Simulation summary

Crystal, System, Theory, Remark, log10 of the reaction rate per free site in s⁻¹ from the gas phase at 1 Torr and 25 °C, log10 of the reaction rate per free site in s⁻¹ from the gas phase at 1 Torr and 250 °C, log10 of the reaction rate per free site in s⁻¹ from the gas phase at 1 Torr and 600 °C, Common logarithm of the rate coefficient in s⁻¹ for crossing the barrier from the adsorbed state at 25 °C, Common logarithm of the rate coefficient in s⁻¹ for crossing the barrier from the adsorbed state at 250 °C
α-cristobalite SiO2(101) surface with a coverage of 4.9 F/nm², "etch step (*O)2SiF2 + HF(g) → (*O)SiF3 + *OH (HF breaking the Si-O back bond; once the site has reacted with 1 HF), in-plane cell area of 1.63 nm²", transition-state theory on r2SCAN+rVV10, this method missed its lab check on barriers, -10.9, -5.3, -2.2, -5.6, 1.6